Task: estimate the transition-state theory on ωB97M-V//r²SCAN+rVV10 result for the reaction C6H13S* → C6H12 + S* + H* at a full inhibitor layer of hexanethiol (bound by HexSH + OH* → C6H13S* + H2O; 4.2 per nm²) on amorphous HfO2 with 6.7×10¹⁴ OH/cm² (1.19 nm² supercell) (remark: r2SCAN+rVV10 missed its lab check on layers' densities and losses; one patch of a glass that a learned potential made; with estimated vibrations).
Answer: log10 of the rate constant of the forward reaction in s⁻¹ (250 °C) -9.9